DFT results

a-Si3N4 with 4.3 NH2/nm² and 4.3 NH/nm², tricarbonyl(trimethylenemethane)ruthenium adsorbed on a full inhibitor layer of butylamine (bound by BuNH2 → C4H11N*; 1.7 per nm²), less one molecule per cell,, slab cell with a surface area of 1.16 nm² / transition-state theory on ωB97M-V//r²SCAN+rVV10 (remark: not checked against measurements; one patch of a glass that a learned potential made; the slab has a lower form; with estimated vibrations) / Arrhenius activation energy of molecular desorption (250 °C) 0.70 eV / log10 of the rate constant of molecular desorption in s⁻¹ (150 °C) 9.2 / log10 of the rate constant of molecular desorption in s⁻¹ (250 °C) 10.8 / log10 of the rate constant of molecular desorption in s⁻¹ (350 °C) 11.9
gas-phase reaction Ag(dmp) → Ag + dmp, dmp: 3-dimethylaminopropyl / r²SCAN-D4//PBE0-D3(BJ) (remark: not checked against measurements) / bond dissociation enthalpy at 298 K 168.8 kJ/mol
Si2N2O (space group Cmc21), vacancy of N, charge +2, spin 1/2, about C1 symmetry, nucleus: Si with 1 O at 1.59 Å and 2 N at 1.69 to 1.70 Å, with the most spin / DD-PBE0 on HSE06 geometries (remark: this charge is never the stable one; the isotropic part lacks core polarization) / isotropic ²⁹Si hyperfine coupling a -240 MHz / axial ²⁹Si hyperfine coupling b (A∥ = a + 2b) -29.0 MHz
free-standing (101) slab of tetragonal (P42/nmc) Hf0.5Zr0.5O2 with 5 cation layers, Miller indices referred to a 3.6 × 3.6 × 5.2 Å cell, alternating Hf and Zr planes, 1 O adsorbed as peroxide per 45 Å² cell on each surface / r²SCAN+rVV10 (remark: not checked against measurements; the k-mesh can miss a band edge) / ionisation energy (mean of both faces) 6.83 eV / electron affinity (mean of both faces) 3.42 eV / calculated band gap (counting any surface states) 3.42 eV